Formula, Space group, Case, Theory, Result
tetragonal Al1 In4 N5, I-4m2, -, r2SCAN, density ρ 6.405 g/cc; nearest-neighbor distance averaged over all atoms 2.090 Å; lattice parameter a 3.435 Å; unit-cell edge length c 24.45 Å; mean N-site bond distance (CN = 4) 2.112 Å
HfFeIrIn, F-43m, -2.4% biaxial strain in the (110) plane, r2SCAN, density ρ 14.55 g/cc; nearest-neighbor distance averaged over all atoms 2.676 Å; shortest bond length from Fe to its first coordination sphere 2.673 Å; d_max from Fe to its first coordination shell 2.764 Å; out-of-plane strain normal to (110) 1.687 %
trigonal Ga4 In2 N3 Sb3, P3m1, -, r2SCAN, density ρ 6.055 g/cc; nearest-neighbor distance averaged over all atoms 2.192 Å; lattice parameter a 3.871 Å; unit-cell edge length c 19.36 Å; mean N-site bond distance (CN = 4) 2.204 Å
monoclinic Nb5 W1, C2/m, -, r2SCAN, density ρ 10.20 g/cc; nearest-neighbor distance averaged over all atoms 2.808 Å; lattice parameter a 10.40 Å; unit cell dimension b 3.264 Å; unit-cell edge length c 6.560 Å; β angle of the conventional unit cell 108.6 °